PET-OMAD-S (machine-learned potential) predicts that SrLa3Zn2 (P4/mmm) has a shear modulus (Hill average) of 13.26 GPa, a Young's modulus (Hill average) of 34.39 GPa, an elastic constant C11 of 45.33 GPa, an elastic constant C12 of 32.60 GPa, an elastic constant C13 of 20.48 GPa and an elastic constant C33 of 29.62 GPa.
PET-MAD-S 1.6 (machine-learned potential) gives Zr4ZnAg3In4 (Imm2) a shear modulus (Hill average) of 44.67 GPa, a Young's modulus (Hill average) of 114.8 GPa, a highest zone-centre vibration of the computed cell of 199.2 cm⁻¹, an energy of mixing from ZrAgIn and ZrZnIn in the P63/mmc structure of 6.716 meV/atom, a Poisson's ratio (Hill average) of 0.285 and a longitudinal speed of sound in a polycrystal of 4.222 km/s.
PBEsol gives Na2H4O2BrI (Pmm2) a shear modulus (Hill average) of 7.66 GPa, a Young's modulus (Hill average) of 20.16 GPa, a highest zone-centre vibration of the computed cell of 3387 cm⁻¹, a Poisson's ratio (Hill average) of 0.317, a longitudinal speed of sound in a polycrystal of 3.190 km/s and a transverse speed of sound in a polycrystal of 1.652 km/s.
PET-MAD-S 1.6 (machine-learned potential) predicts that Sc2SbSe (P-6m2) has a shear modulus (Hill average) of 46.63 GPa, a Young's modulus (Hill average) of 116.0 GPa, an elastic constant C11 of 118.2 GPa, an elastic constant C12 of 38.41 GPa, an elastic constant C13 of 58.19 GPa and an elastic constant C33 of 143.0 GPa.
PET-MAD-S 1.6 (machine-learned potential) predicts that tetragonal Ti3MoSi2 (P4/mmm, no. 123) has a shear modulus (Hill average) of 52.29 GPa, a Young's modulus (Hill average) of 139.9 GPa, an elastic constant C11 of 192.4 GPa, an elastic constant C12 of 159.5 GPa, an elastic constant C13 of 81.63 GPa and an elastic constant C33 of 264.8 GPa.
PET-OMat-S (machine-learned potential) gives rhombohedral HfSnS2 (R-3m, no. 166) a shear modulus (Hill average) of 39.28 GPa, a Young's modulus (Hill average) of 95.35 GPa, an elastic constant C11 of 111.5 GPa, an elastic constant C12 of 30.19 GPa, an elastic constant C13 of 15.86 GPa and an elastic constant C33 of 155.0 GPa.
PET-OMAD-S (machine-learned potential) predicts that In4PSb3 (Amm2) has a shear modulus (Hill average) of 20.54 GPa, a Young's modulus (Hill average) of 53.80 GPa, a Poisson's ratio (Hill average) of 0.310, a Vickers hardness (empirical estimate) of 3.101 GPa, a longitudinal speed of sound in a polycrystal of 3.671 km/s and a transverse speed of sound in a polycrystal of 1.927 km/s.
PET-MAD-S 1.6 (machine-learned potential) predicts that orthorhombic K2Li4AsSb (Pmm2, no. 25) has a shear modulus (Hill average) of 14.82 GPa, a Young's modulus (Hill average) of 35.99 GPa, a Poisson's ratio (Hill average) of 0.214, a longitudinal speed of sound in a polycrystal of 4.034 km/s, a transverse speed of sound in a polycrystal of 2.433 km/s and an elastic Debye temperature of 273.6 K.
PBEsol gives HgZn5S3Te3 (P3m1) a shear modulus (Hill average) of 22.05 GPa, a Young's modulus (Hill average) of 58.52 GPa, an elastic constant C11 of 84.73 GPa, an elastic constant C12 of 41.52 GPa, an elastic constant C13 of 35.52 GPa and an elastic constant C33 of 115.2 GPa.
PET-OMat-S (machine-learned potential) gives tetragonal TaHf2W3 (P4/mmm, no. 123) a shear modulus (Hill average) of 42.42 GPa, a Young's modulus (Hill average) of 118.0 GPa, an elastic constant C11 of 230.4 GPa, an elastic constant C12 of 167.4 GPa, an elastic constant C13 of 149.6 GPa and an elastic constant C33 of 230.6 GPa.
MACE-MPA-0 (machine-learned potential) predicts that rhombohedral Na2YAgI6 (R3, no. 146) has a shear modulus (Hill average) of 3.50 GPa, a Young's modulus (Hill average) of 9.34 GPa, an elastic constant C11 of 19.05 GPa, an elastic constant C12 of 10.48 GPa, an elastic constant C13 of 5.54 GPa and an elastic constant C33 of 10.21 GPa.
PET-OMAD-S (machine-learned potential) predicts that rhombohedral HgGaSe2 (R-3m, no. 166) has a shear modulus (Hill average) of 23.06 GPa, a Young's modulus (Hill average) of 61.97 GPa, an elastic constant C11 of 99.68 GPa, an elastic constant C12 of 49.25 GPa, an elastic constant C13 of 49.79 GPa and an elastic constant C33 of 98.62 GPa.